Computed values

At the PET-OMat-S (machine-learned potential) level, CuInSn (Cm) shows an energy of formation of 0.0 eV/atom.